compound  system  theory  net Bader charge of the iridium atom in the ground state [e]  Q_Bader of Ir (final state, incl. core-hole charge) [e]
bare Ir(111)  surface Ir atom (bonded to 9 Ir, and to S of the adsorbate; 0.1 Å above the adsorbate-free surface's top heavy atom) beside intact adsorbed BuSH, coverage 0.98 per nm²  r²SCAN on r²SCAN+rVV10 geometries  -0.01  -0.16